Calculated properties

r²SCAN + spin-orbit coupling gives free carriers (electrons) in F8GeSn2 in C2/m an absolute Seebeck coefficient S(T = 600 K) at doping level N = 1e+18 cm⁻³ of -721 μV K⁻¹, an absolute Seebeck coefficient S(T = 600 K) at doping level N = 1e+19 cm⁻³ of -523 μV K⁻¹, an absolute Seebeck coefficient S(T = 600 K) at doping level N = 1e+20 cm⁻³ of -327 μV K⁻¹ and an absolute Seebeck coefficient S(T = 600 K) at doping level N = 1e+21 cm⁻³ of -142 μV K⁻¹.

HSE06 + spin-orbit coupling predicts that p-type transport in Mg4Se3Te in R3m has an absolute Seebeck coefficient S(T = 600 K) at doping level N = 1e+18 cm⁻³ of 508 μV K⁻¹, an absolute Seebeck coefficient S(T = 600 K) at doping level N = 1e+19 cm⁻³ of 310 μV K⁻¹, an absolute Seebeck coefficient S(T = 600 K) at doping level N = 1e+20 cm⁻³ of 118 μV K⁻¹ and an absolute Seebeck coefficient S(T = 600 K) at doping level N = 1e+21 cm⁻³ of 43 μV K⁻¹.

r²SCAN + spin-orbit coupling gives free carriers (electrons) in Ga2S4Sb in P4/nnc an absolute Seebeck coefficient S(T = 600 K) at doping level N = 1e+18 cm⁻³ of -718 μV K⁻¹, an absolute Seebeck coefficient S(T = 600 K) at doping level N = 1e+19 cm⁻³ of -520 μV K⁻¹, an absolute Seebeck coefficient S(T = 600 K) at doping level N = 1e+20 cm⁻³ of -321 μV K⁻¹ and an absolute Seebeck coefficient S(T = 600 K) at doping level N = 1e+21 cm⁻³ of -120 μV K⁻¹.

r²SCAN + spin-orbit coupling predicts that p-type transport in pyrochlore Hf2O7Y2 has an absolute Seebeck coefficient S(T = 600 K) at doping level N = 1e+18 cm⁻³ of 745 μV K⁻¹, an absolute Seebeck coefficient S(T = 600 K) at doping level N = 1e+19 cm⁻³ of 547 μV K⁻¹, an absolute Seebeck coefficient S(T = 600 K) at doping level N = 1e+20 cm⁻³ of 353 μV K⁻¹ and an absolute Seebeck coefficient S(T = 600 K) at doping level N = 1e+21 cm⁻³ of 180 μV K⁻¹.

HSE06 + spin-orbit coupling gives free carriers (electrons) in CrO4Rb2 in Pnma (remark: The electrons are so heavy that they may hop rather than move in bands, which the calculation assumes) an absolute Seebeck coefficient S(T = 600 K) at doping level N = 1e+18 cm⁻³ of -801 μV K⁻¹, an absolute Seebeck coefficient S(T = 600 K) at doping level N = 1e+19 cm⁻³ of -602 μV K⁻¹, an absolute Seebeck coefficient S(T = 600 K) at doping level N = 1e+20 cm⁻³ of -404 μV K⁻¹ and an absolute Seebeck coefficient S(T = 600 K) at doping level N = 1e+21 cm⁻³ of -206 μV K⁻¹.

r²SCAN + spin-orbit coupling predicts that p-type transport in AlBMo MAB phase (remark: The undoped crystal's own electrons and holes change the coefficient by 10 μV/K or more up to 10²¹ per cm³ at 300 K, up to 10²¹ at 600 K and up to 10²¹ at 900 K, and the second set's often at heavier doping and lower temperature too. Those values, of which some even have their sign reversed, hang on the overlap, and on giving electrons and holes the same relaxation time. r2SCAN can close a real gap. HSE06 gives these bands no gap) has an absolute Seebeck coefficient S(T = 600 K) at doping level N = 1e+18 cm⁻³ of -18 μV K⁻¹, an absolute Seebeck coefficient S(T = 600 K) at doping level N = 1e+19 cm⁻³ of -18 μV K⁻¹, an absolute Seebeck coefficient S(T = 600 K) at doping level N = 1e+20 cm⁻³ of -17 μV K⁻¹ and an absolute Seebeck coefficient S(T = 600 K) at doping level N = 1e+21 cm⁻³ of -11 μV K⁻¹.

HSE06 + spin-orbit coupling gives p-type transport in BaF4Pd in I4/mcm (remark: The holes are so heavy that they may hop rather than move in bands, which the calculation assumes) an absolute Seebeck coefficient S(T = 600 K) at doping level N = 1e+18 cm⁻³ of 838 μV K⁻¹, an absolute Seebeck coefficient S(T = 600 K) at doping level N = 1e+19 cm⁻³ of 640 μV K⁻¹, an absolute Seebeck coefficient S(T = 600 K) at doping level N = 1e+20 cm⁻³ of 441 μV K⁻¹ and an absolute Seebeck coefficient S(T = 600 K) at doping level N = 1e+21 cm⁻³ of 239 μV K⁻¹.

r²SCAN + spin-orbit coupling gives p-type transport in BeP2Si in I-42d an absolute Seebeck coefficient S(T = 600 K) at doping level N = 1e+18 cm⁻³ of 642 μV K⁻¹, an absolute Seebeck coefficient S(T = 600 K) at doping level N = 1e+19 cm⁻³ of 444 μV K⁻¹, an absolute Seebeck coefficient S(T = 600 K) at doping level N = 1e+20 cm⁻³ of 252 μV K⁻¹ and an absolute Seebeck coefficient S(T = 600 K) at doping level N = 1e+21 cm⁻³ of 90 μV K⁻¹.

HSE06 + spin-orbit coupling predicts that p-type transport in HgSe2Zn in P-4m2 has an absolute Seebeck coefficient S(T = 600 K) at doping level N = 1e+18 cm⁻³ of 557 μV K⁻¹, an absolute Seebeck coefficient S(T = 600 K) at doping level N = 1e+19 cm⁻³ of 364 μV K⁻¹, an absolute Seebeck coefficient S(T = 600 K) at doping level N = 1e+20 cm⁻³ of 198 μV K⁻¹ and an absolute Seebeck coefficient S(T = 600 K) at doping level N = 1e+21 cm⁻³ of 79 μV K⁻¹.

r²SCAN + spin-orbit coupling gives electrons in Pd2OF2 in I41/amd (remark: The undoped crystal's own electrons and holes change the coefficient by 10 μV/K or more up to 10¹⁸ per cm³ at 900 K, and the second set's often at heavier doping and lower temperature too. Those values hang on the gap, and on giving electrons and holes the same relaxation time. r2SCAN usually makes a gap too narrow. HSE06 gives these bands a gap of 2.87 eV) an absolute Seebeck coefficient S(T = 600 K) at doping level N = 1e+18 cm⁻³ of -768 μV K⁻¹, an absolute Seebeck coefficient S(T = 600 K) at doping level N = 1e+19 cm⁻³ of -570 μV K⁻¹, an absolute Seebeck coefficient S(T = 600 K) at doping level N = 1e+20 cm⁻³ of -371 μV K⁻¹ and an absolute Seebeck coefficient S(T = 600 K) at doping level N = 1e+21 cm⁻³ of -170 μV K⁻¹.

r²SCAN + spin-orbit coupling gives electrons in Y(SeO3)F in P21/c an absolute Seebeck coefficient S(T = 600 K) at doping level N = 1e+18 cm⁻³ of -723 μV K⁻¹, an absolute Seebeck coefficient S(T = 600 K) at doping level N = 1e+19 cm⁻³ of -525 μV K⁻¹, an absolute Seebeck coefficient S(T = 600 K) at doping level N = 1e+20 cm⁻³ of -329 μV K⁻¹ and an absolute Seebeck coefficient S(T = 600 K) at doping level N = 1e+21 cm⁻³ of -148 μV K⁻¹.

r²SCAN + spin-orbit coupling gives p-type transport in As3Be2Ge2P in C2 (remark: The undoped crystal's own electrons and holes change the coefficient by 10 μV/K or more up to 10¹⁸ per cm³ at 900 K, and the second set's often at heavier doping and lower temperature too. Those values hang on the gap, and on giving electrons and holes the same relaxation time. r2SCAN usually makes a gap too narrow. HSE06 gives these bands a gap of 1.24 eV) an absolute Seebeck coefficient S(T = 600 K) at doping level N = 1e+18 cm⁻³ of 542 μV K⁻¹, an absolute Seebeck coefficient S(T = 600 K) at doping level N = 1e+19 cm⁻³ of 349 μV K⁻¹, an absolute Seebeck coefficient S(T = 600 K) at doping level N = 1e+20 cm⁻³ of 181 μV K⁻¹ and an absolute Seebeck coefficient S(T = 600 K) at doping level N = 1e+21 cm⁻³ of 69 μV K⁻¹.

HSE06 + spin-orbit coupling gives free carriers (electrons) in C6H4CuN5 in P-1 (remark: The electrons are so heavy that they may hop rather than move in bands, which the calculation assumes) an absolute Seebeck coefficient S(T = 600 K) at doping level N = 1e+18 cm⁻³ of -770 μV K⁻¹, an absolute Seebeck coefficient S(T = 600 K) at doping level N = 1e+19 cm⁻³ of -571 μV K⁻¹, an absolute Seebeck coefficient S(T = 600 K) at doping level N = 1e+20 cm⁻³ of -373 μV K⁻¹ and an absolute Seebeck coefficient S(T = 600 K) at doping level N = 1e+21 cm⁻³ of -174 μV K⁻¹.

HSE06 + spin-orbit coupling predicts that p-type transport in BaP10Si7 in P1 has an absolute Seebeck coefficient S(T = 600 K) at doping level N = 1e+18 cm⁻³ of 666 μV K⁻¹, an absolute Seebeck coefficient S(T = 600 K) at doping level N = 1e+19 cm⁻³ of 468 μV K⁻¹, an absolute Seebeck coefficient S(T = 600 K) at doping level N = 1e+20 cm⁻³ of 272 μV K⁻¹ and an absolute Seebeck coefficient S(T = 600 K) at doping level N = 1e+21 cm⁻³ of 84 μV K⁻¹.

HSE06 + spin-orbit coupling gives free carriers (electrons) in IrSSi in P21/c an absolute Seebeck coefficient S(T = 600 K) at doping level N = 1e+18 cm⁻³ of -710 μV K⁻¹, an absolute Seebeck coefficient S(T = 600 K) at doping level N = 1e+19 cm⁻³ of -512 μV K⁻¹, an absolute Seebeck coefficient S(T = 600 K) at doping level N = 1e+20 cm⁻³ of -315 μV K⁻¹ and an absolute Seebeck coefficient S(T = 600 K) at doping level N = 1e+21 cm⁻³ of -129 μV K⁻¹.

HSE06 + spin-orbit coupling gives free carriers (electrons) in O2RbTl in R-3m an absolute Seebeck coefficient S(T = 600 K) at doping level N = 1e+18 cm⁻³ of -432 μV K⁻¹, an absolute Seebeck coefficient S(T = 600 K) at doping level N = 1e+19 cm⁻³ of -239 μV K⁻¹ and an absolute Seebeck coefficient S(T = 600 K) at doping level N = 1e+20 cm⁻³ of -85 μV K⁻¹.